First-principles data

Task: estimate the r2SCAN result for aluminum arsenide (AlAs) in F-43m, no. 216 (under a constant hydrostatic tension of 2 GPa, in shear on (111) along [11-2], other stresses relaxed, stress and strain counted from the hydrostatic state).
Answer: interatomic distance of the most elongated Al-As neighbor pair at 17.5% applied shear strain 2.503 Å, interatomic distance of the most elongated Al-As neighbor pair at 21% applied shear strain 2.511 Å, interatomic distance of the most elongated Al-As neighbor pair at 24.5% applied shear strain 2.520 Å, interatomic distance of the most elongated Al-As neighbor pair at 28% applied shear strain 2.530 Å, interatomic distance of the most elongated Al-As neighbor pair at 31.5% applied shear strain 2.542 Å and interatomic distance of the most elongated Al-As neighbor pair at 35% applied shear strain 2.553 Å